r2SCAN+rVV10//rev-vdW-DF2 predicts that Cl loss from Si2Cl6* to give SiCl2SiCl3* and Cl* on the Si-terminated (111) facet of CoSi2 already carrying 5.4 Co adatoms per nm² (1.12 nm² cell) (remark: the same calculation in rev-vdW-DF2 missed its lab check on clean surfaces' barriers; may include the slab's own magnetism; the saddle is mainly another motion than the bond's breaking; it binds differently on the clean surface) has a ΔE_a,app (covered − clean), with gas-phase reference states of -1.34 eV.

r2SCAN+rVV10 predicts that HfO2:Gd (Pca2₁, 12.5% cation-site substitution, 3.12% of O sites vacant for charge balance) ((001) film at +2% biaxial strain, one quasi-random Hf28Gd4O62 cell, uniform polarization reversal with the polar and spacer layers swapping roles) (remark: not checked against measurements) has an activation barrier for ferroelectric switching of 40.3 meV per formula unit, an energy of the polarization-reversed state with respect to the starting state, for a fixed dopant arrangement of 32.0 meV per formula unit and a half of the polarisation reversal 2P_s along the c-axis of 34.5 μC/cm2.

r2SCAN predicts that an O atom (bonded to 1 In and 3 Zn; 3.02 Å from the defect) at interstitial H (charge +1; as a hydroxyl; nearest metals Zn at 2.6 Å, In at 2.6 Å, Ga at 2.6 Å, In at 2.7 Å and Zn at 2.8 Å) in amorphous InGaZnO4 (a-InGaZnO4) (remark: such values missed their lab check; a learned potential made the glass; includes a lasting rearrangement of the glass) has a nuclear quadrupole coupling constant C_Q of ¹⁷O of -2.46 MHz and a quadrupolar asymmetry parameter η_Q of 0.21.

r2SCAN ΔSCF predicts that silicon replacing aluminum next to magnesium replacing aluminum in sapphire (aluminum(III) oxide) (charge 0, atom: Mg with 6 O at 1.93 to 2.11 Å, part of the defect) (remark: such values missed their lab check, which had only other elements; the frozen core may make Mg's shifts 10 to 20% too large) has a Mg 2p core-level binding energy shift relative to substitutional Mg on the Al site in charge state -1 of 0.55 eV, an initial-state term of ΔE_B(Mg 2p) (reference: Mg on the Al site, defect charge -1) of 0.55 eV and a final-state relaxation contribution to the Mg 2p BE shift (reference: Mg on the Al sublattice at charge -1) of 0.00 eV.

LDA on r2SCAN+rVV10 geometries predicts that a free-standing (101) film of 6 cation layers cut from tetragonal (P42/nmc) HfO2 (indexed on a 3.6 × 3.6 × 5.2 Å cell, with 2 H2O taken up on each face, doped with 2 Y for Hf and 1 O vacancy per 45 Å² cell, dopants in the outermost cation layer at the face with the lower vacuum level before doping) (remark: the same calculation in r2SCAN+rVV10 missed its lab check; includes the doped film's leaving its phase; the doped film is only metastable with the dopants in the middle) has a ΔE_seg of Y from the middle of the slab (favorable if < 0) of -0.183 eV per Y.

r2SCAN molecular dynamics gives the As knock-on in ordered In0.5Ga0.5As (CuAu-ordered zinc blende structure, bonded to 2 Ga and 2 In, 144-atom cell at 0 K, kicked along [-1 0.25 0.08], 41° from pointing at a bonded neighbour, on a line that passes 1.6 Å from the Ga atom 1.9 Å ahead, one trajectory after a recoil of 17.2 eV) a kinetic energy of the primary knock-on atom at 6.41 fs of 16.29 eV, a kinetic energy of the primary knock-on atom at 8.14 fs of 15.74 eV, a kinetic energy of the primary knock-on atom at 11.72 fs of 14.29 eV, a kinetic energy of the primary knock-on atom at 19.51 fs of 11.02 eV, a kinetic energy of the primary knock-on atom at 28.25 fs of 9.46 eV and a kinetic energy of the primary knock-on atom at 39.94 fs of 8.37 eV.

rev-vdW-DF2//r2SCAN+rVV10 predicts that the removal of one surface atom as SiH4(g) on H/4H-SiC(11-20) at 22.4 H per nm², starting from the bare surface (1.07 nm² cell) (remark: not checked against measurements; a rebuilt layer, which a real surface needn't reach; an upper bound) has a removal energy at the easiest site found, with any ligands taken from the surface of 4.04 eV.

r2SCAN+rVV10 gives the reaction GaCl3(g) + NH2* → NH(GaCl2)* + HCl(g) (exchange with a surface group; the two bonds swap partners) at a surface Al atom on otherwise clean (10-10)-oriented AlN surface (a neighbouring N bears H, 1.23 nm² cell) (remark: not checked against measurements; the reference surface relaxed to a lower form; the surface rearranged as it relaxed) an energy of adsorption before reaction, with negative values for bound states of -3.83 eV and a reaction energy with both reactants and products at infinite separation of -1.22 eV.

PBEsol (partly with r2SCAN force constants) + T-matrix and Boltzmann transport gives boron replacing phosphorus in zincblende aluminum monophosphide in F-43m (neutral, 2 unpaired electrons) (remark: the same calculation in r2SCAN missed its lab check; leaves out scattering by the defect's spin or reorientation; rough, as its electronic state depends on the k-points) a lattice thermal conductivity (LTC) with 1 × 10^17 defects/cm^3 at room temperature of 82.3 W m⁻¹ K⁻¹, a κ_L at room temperature with 1 × 10¹⁸ defects/cm³ of 79.6 W m⁻¹ K⁻¹, a phononic thermal conductivity at room temperature with 1 × 10¹⁹ defects per cubic centimetre of 65.3 W m⁻¹ K⁻¹, a lattice heat conductivity for 1 × 10²⁰ defects per cubic centimetre at room temperature of 34.7 W m⁻¹ K⁻¹ and a κ_lat(300 K) at a defect concentration of 1×10²¹ cm⁻³ of 11.9 W m⁻¹ K⁻¹.

ωB97M-V//ωB97X-D3(BJ) gives the gas-phase protolysis Ir(CH2CHCHCH2)Cp + HCOOH → Ir(CH2CHCHCH2)(HCOO) + CpH an Eckart-barrier tunneling enhancement factor at the highest saddle point at 100 °C of 3.8, an Eckart-barrier tunneling enhancement factor at the highest saddle point at 200 °C of 2.3, an Eckart-barrier tunneling enhancement factor at the highest saddle point at 300 °C of 1.8 and an Eckart-barrier tunneling enhancement factor at the highest saddle point at 400 °C of 1.5.

transition-state theory on RPBE//r2SCAN+rVV10 gives the reaction La-O-H* + Zr(NMe2)4 → La-O-Zr(NMe2)3* + HNMe2 (next cycle's ligand exchange; following O-H* + LaCp3 → O-La(C5H5)2* + CpH and then O-La(C5H5)2* + H2O → O-La(C5H5)(OH)* + CpH and then O-La(C5H5)(OH)* + H2O → O-La(OH)2* + CpH; the grafted La is bonded to two O and two OH of the surface) on α-cristobalite SiO2(101) with 4.9 single silanols per nm² (1.63 nm² cell) (remark: r2SCAN+rVV10 missed its lab check on barriers; a barrierless path may exist; a lower path may exist; other bonds change too; the starting surface has a lower form) a log10 of the first-order rate constant in s⁻¹ for barrier crossing from the adsorbed state at 100 °C of 5.9, a log10 of the first-order rate constant in s⁻¹ for barrier crossing from the adsorbed state at 200 °C of 7.2, a log10 of the first-order rate constant in s⁻¹ for barrier crossing from the adsorbed state at 300 °C of 8.0 and a log10 of the first-order rate constant in s⁻¹ for barrier crossing from the adsorbed state at 400 °C of 8.6.

DD-PBE0 predicts that interstitial H in amorphous In-W oxide (In:W = 14:1) (156-atom sample no. 2, Fermi level at the conduction band minimum, against ½H2) (remark: a learned potential made the glass; not checked against measurements; includes a lasting rearrangement of the glass) has a defect formation energy at the lowest-energy site (q = -1, OH beside two trapped electrons) of -0.14 eV.

HSE06 predicts that Fe on Ti's site in anatase TiO2 in I41/amd (net spin 4 μB at charge 0 and 5 μB at charge -1) (remark: such values missed their lab check) has a free-to-bound emission linewidth at 0 K (electron capture in charge state 0) of 0.62 eV.

r2SCAN ΔSCF on r2SCAN+rVV10 geometries gives a C atom (in a molecule with no bond to the surface; bonded to H, O and C) of intact adsorbed benzaldehyde on Ru(0001), with a full layer of H in fcc hollows (coverage 0.99 per nm²) (remark: not checked against measurements) an initial-state part of the C 1s shift (relative to C bonded to H, O and C in gaseous benzaldehyde, after adding the adsorbate-free surface's work function) of 0.35 eV.

HSE06 predicts that an O atom (bonded to 3 Hf at 2.06 to 2.12 Å; 2.8 Å from the defect's centre; 2.4 Å into the amorphous HfO2 from the SiO2/HfO2 interface nearest the channel's upper face) at an O vacancy (charge +2; 2.9 Å into the amorphous HfO2 from the SiO2/HfO2 interface nearest the channel's upper face) in a stack of HfO2/SiO2 on Si(110) (remark: one small model of the interface; atoms move off their sites; the defect has rebonded away from its first site) has an IAO partial charge on O in the ground state of -0.77 e.

PW6B95-D3(BJ)//ωB97X-D3(BJ) predicts that the reactant complex for gas-phase abstraction from Ti(CH3)Cl3 by SiCl3 to give Ti(CH3)Cl2 and SiCl4 (doublet) (remark: not checked against measurements) has an enthalpy change from the free reactants at 298 K of -25.1 kJ/mol.

LDA on PBEsol geometries gives a random distribution of V on the Si sublattice of trivanadium silicide (V3Si) in Pm-3n (6.2 per 100 lattice sites, or 25% of the Si sites) a density of states at the Fermi level of 1.3 states/(eV atom).

r2SCAN with a full core hole gives an O atom (neighbours Ga at 1.84 Å (which has 4 O), Ga at 1.86 Å (4 O), Zn at 1.91 Å (4 O)) in a-GaZnO (Ga:Zn = 2:1) (defect-free, quenched sample 1, 1 eV broadening, energy scale calibrated to ZnO's measured peak) (remark: not checked against measurements; a learned potential made the glass) an O K-edge XANES peak cross-section (only peak) of 1.25 Mb.

HISS predicts that Al on Hf's site next to Al on Hf's site in monoclinic HfO2 in P21/c (net spin 1 μB at charge +1 and 0 μB at charge 0) (remark: the same atoms are lower as another defect; the host also self-traps holes; such barriers missed their lab check, and real ones can be far lower) has a classical hole-capture energy barrier from the crossing of the configuration-coordinate curves, initial charge 0 of 0.00 eV and a hole capture barrier from Marcus theory (initial charge state 0) of 0.01 eV.

ωB97M-V/SMD//B3LYP-D4 gives the second intermediate in the aqueous cleavage of the Si-O bond of Si(OH)3-OC(O)CH3 (a cluster model of deposited SiO2) by HF (3 further explicit waters, etchant at 1 mol/L, associative path; at this point: adduct) a Wiberg bond index of the Si–O bond to the leaving group of 0.44, an IAO charge on the central Si atom of 1.94 e, an IAO atomic charge on the departing O atom of -0.66 e and a Si–F Wiberg index for the newly created bond of 0.52.

r2SCAN molecular dynamics gives the recoil ejection of Al from the surface of initially bare Al(111), then modified (added H: 29.0 per nm²) (kick along the outward normal to the Al atom, which has 6 Al-H and 1 Al-Al bonds to the surface and lies 1.93 Å below the highest atom, 0.83 nm² cell at 0 K, one trajectory after a recoil of 6.317 eV, the departing fragment being the kicked atoms with any ligands that hung on them, less any that have broken away) an inward force on the departing fragment at 87.12 fs of 0.24 eV/Å, an inward force on the departing fragment at 118.08 fs of 0.15 eV/Å and an inward force on the departing fragment at 161.26 fs of 0.06 eV/Å.

rev-vdW-DF2//r2SCAN+rVV10 gives WF6 adsorbed on GaN(0001), Cl-terminated at θ = 3/4 with respect to top Ga (coverage 0.95 per nm², intact) (remark: not checked against measurements; the slab has an unscreened polarization field) a binding energy to the surface (negative if bound) of -0.18 eV.

PBEsol gives a single Pt adatom at a type-A step edge (square microfacet) of Rh(111) (remark: the same calculation in r2SCAN+rVV10 missed its lab check on barriers) an E_a for hopping on the upper terrace of 0.185 eV, an energy barrier for hops parallel to the step, at its lower edge of 0.710 eV, an activation energy for hopping down over the step edge, starting at the upper edge of 0.587 eV, an E_ES (hopping), descent saddle relative to terrace saddle of 0.337 eV, a downhill exchange barrier at the step, from the upper edge of 0.488 eV and an E_ES (exchange), descent saddle relative to terrace saddle of 0.238 eV.

ωB97M-V/SMD//B3LYP-D4 predicts that the reaction SiH2(NH2)2 + H2O → SiH(OH)(NH2)2 + H2 in aqueous solution (undissociated molecules at 1 mol/L in pure water, no explicit solvent) (remark: checked against only a few measurements) has a ΔG of reaction (25 °C) of -88.8 kJ/mol and an electronic energy difference ΔE_el (products minus reactants) of -77.5 kJ/mol.

r2SCAN+rVV10 predicts that a gain peak (mostly the N-H stretch of hydrogen-bonded NH bonded to two Si; the lower in wavenumber of 2 such) in the infrared difference spectrum (after less before, reacting groups only, field normal to the surface, 20 cm-1 line width) of the step N-H* + SiCl4 → N-SiCl3* + HCl on (0001) face of beta-Si3N4 carrying 6.0 NH2 sites and 6.0 NH sites per nm² (1.5 nm² cell) (remark: such values missed their lab check in r2SCAN+rVV10; the product may have lower forms) has a harmonic wavenumber of 2987 cm^-1.

RPBE on rescaled r2SCAN geometries gives a freestanding [100]-oriented nanowire, 0.47 nm in diameter, of Al3Hf in I4/mmm (D022 structure, 4 atoms per repeat, as Al3Hf, 300 K, current along the wire) (remark: not checked against measurements; functionals differ widely on its moments; another spin state competes) a conductance in the ballistic limit of 3.74 G₀, a ballistic conductance per unit cross-sectional area of 1.63 ×10¹⁵ S/m², a ballistic conductance per unit area relative to bulk of 3.19 and a σ/σ_bulk (same constant τ) of 2.13.

HSE06 on r2SCAN+rVV10 geometries predicts that polar orthorhombic (Pca21) HfO2 with Nd on 6.25% of the cation sites and compensating vacancies on 1.56% of the O sites ((111) film at +2% biaxial strain, one quasi-random Hf30Nd2O63 cell, uniform polarization reversal through the tetragonal structure) (remark: the tetragonal structure is no minimum here, so the path may pass by others; 4f levels left out) has a calculated bandgap energy (at the transition state) of 4.98 eV.

r2SCAN ΔSCF on r2SCAN+rVV10 geometries predicts that an F atom (in F4Ta; bonded to Ta, and to Si of the surface) of reacted TaF5 (split into F4Ta (on Si) and F (on Si)) on clean NiSi(010) surface (indexed in Pnma with b as the shortest axis) (coverage 0.89 per nm²) (remark: not checked against measurements; the thin slab distorts; the surface is metastable, as it has a lower form; other products may be lower) has a ΔE_B(F 1s) + Φ(adsorbate-free surface), relative to the average over 5 F bonded to Ta in gaseous TaF5 of -1.99 eV, an initial-state part of the F 1s shift (relative to F bonded to Ta in gaseous TaF5, a mean over 5 such atoms, after adding the adsorbate-free surface's work function) of 0.72 eV and a final-state (screening) part of the F 1s shift (relative to F bonded to Ta in gaseous TaF5, a mean over 5 such atoms, after adding the adsorbate-free surface's work function) of -2.71 eV.

r2SCAN predicts that boron replacing silicon in sinoite (disilicon dinitride oxide) (net spin 1 μB at charge 0 and 0 μB at charge -1) has a generalised configuration coordinate offset ΔQ between the 0 and -1 charge states of 0.84 amu^½ Å and a max. atomic displacement, 0/-1 of 0.07 Å.

binary-encounter-Bethe (BEB) theory on G0W0 levels//ωB97X-D3(BJ) gives gaseous Sr(OH)2 (name: dihydroxostrontium) (remark: not checked against measurements) an electron-impact TICS at 70 eV of 8.61 Å², an electron-impact TICS at 100 eV of 8.38 Å², an electron-impact TICS at 200 eV of 6.72 Å², an electron-impact TICS at 500 eV of 3.99 Å² and an electron-impact TICS at 1000 eV of 2.43 Å².

RPBE//rev-vdW-DF2 predicts that the reaction 54/13 ZrAl3(s) + Zr(CH3O)(MeCp)2(CH3)(g) → 1/3 Al2O3(s) + 2.949 Al4C3(s) + 67/13 ZrC(s) + 10 H2(g) (remark: this method missed its lab check, putting depositions too far uphill) has an E_elec(products) − E_elec(reactants) of -0.17 eV, a ΔG at 200 °C with each gas at 1 bar of -6.77 eV, a ΔG at 300 °C with each gas at 1 bar of -7.64 eV and a ΔG at 400 °C with each gas at 1 bar of -8.54 eV.

ωB97M-V/SMD//B3LYP-D4 with 12 explicit outer waters gives the reaction [La(C5H7O2)(H2O)7]²⁺ ⇌ [La(C5H7O2)(OH)(H2O)5]⁺ + H2O + H⁺ in aqueous solution (ligand, in any protonation state: acetylacetonate) (remark: this method missed its lab check; the method's mean absolute error on like measurements is 1.6 log units) a −log₁₀ K_a (T = 25 °C) of 11.6 and a standard Gibbs free energy of reaction at 25 °C of 66.1 kJ/mol.